Simulation summary

Fe2Mn3Pd4 (space group C2/m) by HISS (remark: not the ground state) -> magnetic moment per atom 2.28 μB/atom
TiPtGe (space group P42/mmc) by GGA-PBEsol -> DOS within ~0.4 eV of EF 0.850 states/eV per atom, E − E(F-43m ordering) 316.2 meV/atom
C22H18O2 (space group P-1), at 1 GPa by r2SCAN+D3(BJ) -> min. optical phonon freq. at Γ (imag. as negative) 49.22 1/cm
Cu2TiTe3 (space group P21/m) by PET-OMat-S (machine-learned potential) (remark: doubtful: it includes the strain energy of another functional's geometry) -> formation energy per atom -0.41 eV per atom
CoAg2Cu2Al5 (space group Cm) by GGA-PBEsol -> mean atomic volume 14.7 Å³/atom
Bi2Si3O9 (space group P63/m), +2.4% uniaxial strain along [1-100] by PET-OMAD-S (machine-learned potential) -> energy difference ΔE with respect to the unstrained lattice 2.707 meV/atom, uniaxial normal stress (compression negative) 2.602 GPa
Li2MgSnS4 (space group I-4), on the lattice of Li2MgGeS4 by HSE12s -> computed minimum vertical band gap 3.842 eV
Mn4GaZn (space group Cmmm) by GGA-PBEsol -> DOS within ~0.2 eV of EF 0.879 states/eV per atom